crystal  space group  system  method  remark  result
reaction Si(NSi2H6)(g) → Si(g) + NSi2H6(g)  -  -  r²SCAN-D4//ωB97X-D3(BJ)  not checked against measurements  D_0 4.34 eV
reaction Rh(acac)(cod)* → Rh(cyclo[CH2CH2CHCHCH2CHCHCH])(acac)* + H* on Rh(111) precovered with 0.6 acac per nm²  -  1.57 nm² cell, acac: acetylacetonate, cod: 1,5-cyclooctadiene  harmonic transition-state theory on RPBE//rev-vdW-DF2  may be too fast, as any rise to the separated fragments isn't counted; the reactant is unbound in this method, so this means little  log10 kf(200 °C) in s⁻¹ 4.2; log10 kf(300 °C) in s⁻¹ 5.8; log10 kf(400 °C) in s⁻¹ 6.9
H-covered 4H-SiC(0001) with bilayer steps, apart from the reacting sites  -  reaction H(g) + SiH2Cl* → SiH2* + HCl(g) (abstraction by a radical) at a surface C atom at a step's edge, with an H-terminated C neighbour, 2.62 nm² supercell  RPBE//r²SCAN+rVV10  not checked against measurements  ΔE_ads before reaction (negative if bound) -0.04 eV
a-Al2O3 with a surface OH coverage of 7.2 per nm²  -  reaction BCl3 → BCl2* + Cl*, in-plane cell area 1.11 nm²  r²SCAN+rVV10  this method missed its lab check on barriers; one patch of a glass that a learned potential made; other bonds change too; the slab has a lower form  apparent activation energy relative to the separated reactants -1.47 eV
an isolated pair of neutral Cr and Pd atoms  -  lowest electronic state found, relative to the separate atoms  scalar-relativistic r²SCAN  not checked against measurements  two-body interaction energy at 0.25 Å separation 11226.4 eV; two-body interaction energy at 0.3 Å separation 7267.7 eV; two-body interaction energy at 0.35 Å separation 4877.8 eV; two-body interaction energy at 0.4 Å separation 3403.1 eV; two-body interaction energy at 0.45 Å separation 2440.9 eV; two-body interaction energy at 0.5 Å separation 1797.7 eV
the reaction AlH(CH3)2I* → Al(CH3)2I* + H* on Al-terminated γ-TiAl(110)  -  -  rev-vdW-DF2  a reactant or product has no intact minimum  dTS(Al-H), breaking bond 2.02 Å; absolute value of the transition-state imaginary frequency, frozen slab 162 cm-1; transition-state net Bader charge of the adsorbate -1.83 e; ZPE correction to Ea,fwd -0.04 eV
Si (elemental silicon)  Fd-3m, #227  As on Si's site at the Lomer edge dislocation, Burgers vector 1/2⟨110⟩, line along ⟨110⟩, glide plane (001), core structure: 5/7 ring, one defect per 15.4 Å of line  DFT-r2SCAN  the crystal between the cell's cores is strongly sheared  dNN(As) at the dislocation core, q = +1 2.32 Å; Löwdin atomic charge of As at the dislocation core (defect charge state +1) 0.06 e; distance r from the core center, most stable site, charge state +1 4.0 Å; percentage excess in Voronoi volume, in the pristine core, at its preferred site in charge state +1 -10.9 %
the aqueous cleavage of the Zr-N bond of Zr(OH)3-NHZr(OH)3 (a cluster model of the oxidised surface of a nitride of Zr) by HF with H3O⁺  -  3 further explicit waters, etchant at 1 mol/L, its parts already together, a path on which the metal first binds the new group  LC-ωPBE-D3(BJ)/SMD//B3LYP-D4  this method missed its lab check; no saddle was found, so a constrained structure stands in for it; includes the metal's uptake of water; the metal may hold too few waters; forms with a further bridge, which can be much lower, were left out  ΔG of TS2 vs. separated reactants (Zr–N cleavage, 25 °C) -164.8 kJ/mol